Crystal; Space group; Case; Functional; Remark; Result
MgZn3Sn2O8; C2/m; neutral Sn vacancy, 28-atom cell, from the pure elements; mBEEF; doubtful: it includes the strain energy of another functional's geometry; E_form 9.74 eV
Sn2Pt3SSe9; No. 156; neutral Se antisite on the Pt site (site 1 of 3), 45-atom supercell, referenced to the pure elements; rVV10; -; E_form 1.64 eV
Ti2AlSn; No. 123; Hf at the Ti position, 1 out of 16; hybrid DFT (HSE06); -; N(E) within ~0.4 eV of E_F 0.473 states/eV per atom
InGa7As2Sb6; No. 1; neutral Ga-site vacancy (site 6 of 7), 32-atom supercell, referenced to the pure elements; PET-OMat-S (machine-learned potential); -; E_form 2.14 eV